DFT results

[r²SCAN] KNaGdNbO5 in P4/nmm: NN Nb–O separation = 1.84 Å, NN Na–O separation = 2.27 Å, NN Gd–O separation = 2.43 Å, NN K–O separation = 2.84 Å